Simulation summary

[r2SCAN] YAgTi2O6 (space group I-42m): density = 5.751 g/cm³, mean distance to the nearest neighbour = 2.049 Å, lattice constant a = 5.342 Å, lattice constant c = 7.862 Å, mean distance from the Y site to its 4 nearest neighbours = 2.305 Å
[PBE] LaAlO3 (lanthanum aluminum oxide) (space group Imma): density = 6.374 g/cm³, mean distance to the nearest neighbour = 2.030 Å, lattice constant a = 5.396 Å, lattice constant b = 7.622 Å, lattice constant c = 5.419 Å, shortest distance from Al to another atom = 1.921 Å [experiment: LaAlO3 (pseudocubic perovskite, R-3c): density = 6.51 g/cm³ (single crystal, 298 K)]
[PBE] Sn2GeS3 (space group P-3m1): density = 4.829 g/cm³, mean distance to the nearest neighbour = 2.834 Å, lattice constant a = 4.032 Å, lattice constant c = 9.923 Å, mean distance from the S site to its 6 nearest neighbours = 2.857 Å
[PBE] InGaS2 (space group P4/mmm): density = 4.942 g/cm³, mean distance to the nearest neighbour = 2.734 Å, lattice constant a = 3.909 Å, lattice constant c = 5.467 Å, mean distance from the S site to its 6 nearest neighbours = 2.754 Å
[r2SCAN] MgCu2-type ZrV2: density = 6.498 g/cm³, mean distance to the nearest neighbour = 2.743 Å, lattice constant a = 7.336 Å, mean distance from the Zr site to its 16 nearest neighbours = 3.075 Å [experiment: density = 6.4 g/cm³, a = 7.44 Å (hydrogen-free compound)]
[PBE] C15 yttrium dialuminide, under biaxial strain of +0.5% in the (001) plane: density = 3.857 g/cm³, mean distance to the nearest neighbour = 2.946 Å, shortest distance from Al to its first shell of neighbours = 2.788 Å, longest distance from Al to its first shell of neighbours = 2.798 Å, strain normal to the (001) plane = -0.192 % [experiment: unstrained YAl2 (Fd-3m): density = 3.933 g/cm³ (X-ray density)]
[r2SCAN] Pt (space group Fm-3m): density = 21.14 g/cm³, mean distance to the nearest neighbour = 2.788 Å, lattice constant a = 3.943 Å, mean distance from the Pt site to its 12 nearest neighbours = 2.788 Å [experiment: density = 21.45 g/cm³ (pure), a = 3.924 Å (291 K, X-ray diffraction)]
[PBEsol] Pb6S5Se (space group P-6m2): density = 6.433 g/cm³, mean distance to the nearest neighbour = 2.888 Å, lattice constant a = 5.002 Å, lattice constant c = 17.66 Å, mean distance from the Pb site to its 4 nearest neighbours = 2.897 Å
[r2SCAN] Pt2Si (diplatinum silicide) (space group P6_3/mmc): density = 15.41 g/cm³, mean distance to the nearest neighbour = 2.492 Å, lattice constant a = 4.028 Å, lattice constant c = 6.414 Å, mean distance from the Pt site to its first shell of neighbours = 2.826 Å [experiment: Pt2Si (I4/mmm): density = 16.268 g/cm³ (X-ray)]
[PBE+D3(BJ)] RuSe2 (ruthenium diselenide) (space group P-3m1): density = 7.624 g/cm³, mean distance to the nearest neighbour = 2.482 Å, lattice constant a = 3.536 Å, lattice constant c = 5.210 Å, shortest distance from Ru to another atom = 2.482 Å [experiment: RuSe2 (pyrite, Pa-3): density = 8.25 g/cm³]
[PBEsol] BaCd4La (space group F-43m), +0.75% uniaxial strain along [001]: density = 7.504 g/cm³, mean distance to the nearest neighbour = 3.202 Å, shortest distance from La to its first shell of neighbours = 3.566 Å, longest distance from La to its first shell of neighbours = 3.737 Å, mean transverse strain = -0.208 %
[PBE] MnNiCl4 (space group Cmmm): density = 3.408 g/cm³, mean distance to the nearest neighbour = 2.436 Å, lattice constant a = 8.242 Å, lattice constant b = 8.343 Å, lattice constant c = 3.620 Å, mean distance from the Cl site to its 3 nearest neighbours = 2.463 Å